First-principles data

Task: estimate the ωB97M-V/SMD//B3LYP-D4 result for the aqueous cleavage of the B-O bond of B(OH)2-OSi(OH)3 (a cluster model of borosilicate glass) by HF2⁻ (1 further explicit water, etchant at 1 mol/L, associative path) (remark: this method missed its lab check; with so few waters the separated reactants lie too high, so the etchant seems too reactive).
Answer: relative electronic energy of the pre-reactive complex (separated reactants set to zero) -60.5 kJ/mol, electronic energy of the first saddle point (B–F bond making with H transfer) relative to the separated-reactant asymptote -30.5 kJ/mol, electronic energy change on forming the intermediate adduct from the isolated reactants -65.5 kJ/mol, ΔE(TS2, B–O cleavage + H transfer) vs. separated reactants -18.1 kJ/mol and electronic energy of the post-reaction complex with respect to the separated reactants -90.1 kJ/mol

Q: What does r²SCAN+rVV10 give for the etch step *Ga + *NH2 + HF(g) + HF(g) → *Ga-F + HF(g) + NH3(g) (HF turning NH2 into NH3, with a second HF as the proton's relay) on GaN(0001) with three NH2 and one NH3 per four top-layer Ga atoms, one on each (simulation cell with a 1.05 nm² cross-section parallel to the surface) (remark: not checked against measurements; includes a rearrangement after desorption; the polar slab has an unscreened field)?
A: The desorption energy (E_des) of both product molecules is -0.54 eV.

Q: What does rev-vdW-DF2 give for AlI3 adsorbed on Al-terminated θ-CuAl2(001) precovered with 6.8 I per nm² (1.46 nm² cell) (remark: this method missed its lab check on clean surfaces; the surface itself rearranges; an adsorbed state may be short-lived; it binds differently on the clean surface)?
A: The weakening of adsorption relative to the clean surface (positive if weaker) is 1.66 eV.

Task: estimate the RPBE ΔSCF on r²SCAN+rVV10 geometries result for an N atom (in C6H18N3Ti; bonded to 2 C and Ti; one of 2 alike) of the adsorbed product of the step Ti(NMe2)4 → Ti(NMe2)3* + NMe2* on bare Ni(111) (coverage 1.20 per nm²) (remark: its lab check passed, but had no case like this; the product may have lower forms; the hole is probably overscreened in this small cell).
Answer: binding energy of the N 1s photoemission line (zero at the Fermi level, calibrated using one measured line) 397.82 eV